Simulation summary

Task: estimate the r2SCAN+rVV10 result for a surface Pt atom (bonded to H and 9 Pt; 1.1 Å below the adsorbate-free surface's top heavy atom) beside reacted pyridine (split into C5H4N (on O and Pt) and H (on Pt)) on Pt(111)-(2×2)-O (θ = 1/4, fcc sites) (θ = 0.94 nm⁻²) (remark: other products may be lower).
Answer: platinum–hydrogen bond length 1.54 Å, smallest bonded Pt–Pt distance 2.72 Å and maximum bond distance r_max(Pt–Pt) 2.88 Å